{"formula": "Fe3Pd5", "sg": "#65", "xc": "r2SCAN", "elastic stiffness C44 [GPa]": 81.0, "elastic stiffness C55 [GPa]": 91.7, "elastic stiffness C66 [GPa]": 90.5}
{"formula": "RbSb(AsO4)2", "sg": "#147", "xc": "r2SCAN", "elastic stiffness C11 [GPa]": 84.7, "elastic stiffness C12 [GPa]": 11.6, "elastic stiffness C13 [GPa]": 13.9, "elastic stiffness C33 [GPa]": 26.9, "elastic stiffness C44 [GPa]": 18.9, "elastic stiffness C14 [GPa]": 1.5}
{"formula": "C7H9N2NaO6", "sg": "#2", "xc": "r2SCAN+rVV10", "elastic stiffness C11 [GPa]": 33.9, "elastic stiffness C12 [GPa]": 14.1, "elastic stiffness C13 [GPa]": 13.3, "elastic stiffness C22 [GPa]": 45.5, "elastic stiffness C23 [GPa]": 20.8, "elastic stiffness C33 [GPa]": 59.7}
{"formula": "Y2AuSb4", "sg": "P-4m2", "xc": "r2SCAN+rVV10", "elastic stiffness C11 [GPa]": 117, "elastic stiffness C12 [GPa]": 63.1, "elastic stiffness C13 [GPa]": 54.6, "elastic stiffness C33 [GPa]": 98.6, "elastic stiffness C44 [GPa]": 31.7, "elastic stiffness C66 [GPa]": 46.4}